Computed values

formula & symmetry & system & method & remark & result & measured \\
\hline
Nb$_2$ZrMoO$_8$ & Pmm2 & uniaxial strain ∥ [010]: +1.5% & r2SCAN+rVV10 & - & theoretical band gap 0.00 eV & - \\
ScAuTi$_2$O$_6$ & I$\bar{4}$2m & - & mBJ & doubtful & electron effective mass 1.88 electron masses & - \\
wurtzite indium(III) phosphide & P6$_3$mc & - & PBEsol & - & elastic constant C33 130.1 GPa; elastic constant C44 26.51 GPa; Poisson's ratio (Hill average) 0.293; Vickers hardness (empirical estimate) 4.826 GPa; longitudinal speed of sound in a polycrystal 4.785 km/s; transverse speed of sound in a polycrystal 2.588 km/s & InP (F-43m): longitudinal speed of sound = 5.13 km/s; InP (sphalerite, F-43m): Vickers hardness = 435 kgf/mm², or 4.27 GPa (square pyramid, H50 load); InP (zincblende, F-43m): Poisson's ratio = 0.37 (single crystal, 300 K, stress and strain within (111) plane, derived from measured elastic constants, ultrasound velocity), transverse speed of sound = 3.1 km/s (300 K) \\
HfTa$_3$N$_4$ & R$\bar{3}$m & - & revPBE & doubtful: it includes the strain energy of another functional's geometry & formation energy -0.91 eV per atom & - \\
defect chalcopyrite zinc gallium selenide & I$\bar{4}$ & - & LDA & - & formation energy -0.63 eV per atom & - \\
GeBi$_3$SbSe$_7$ & P3m1 & - & r2SCAN+rVV10 & - & electron effective mass 0.17 electron masses & - \\
h-BN & P63/mmc & -2% biaxial strain in the (0001) plane & rev-vdW-DF2 & - & electron effective mass 0.52 electron masses & - \\
Re2VS4Se2 & - & sheet & PBEsol & - & density of states within about 0.2 eV of the Fermi level 0.395 states/eV per atom & - \\